First-principles data

DD-PBE0 on HSE06 geometries gives the complex formed by substitutional P on the Si site and substitutional Zr on the Si site in alpha-quartz silicon dioxide in P3221 (charge 0, spin 1/2, about C1 symmetry, nucleus: Si with 4 O at 1.61 to 1.63 Å, 3.02 Å from the atom with the most spin) (remark: this charge is never the stable one; the isotropic part lacks core polarization) a Fermi-contact hyperfine coupling a for silicon-29 of -26.3 MHz and an axial spin-dipolar term b of the ²⁹Si A-tensor (A∥ = a_iso + 2b) of -2.83 MHz.